DFT results

* CuNi2Au3Ag3In6 (R3): BLYP (remark: doubtful: it includes the strain energy of another functional's geometry) energy of mixing from NiAuAgIn2 and CuAuAgIn2 in the P3m1 structure -4.598 meV/atom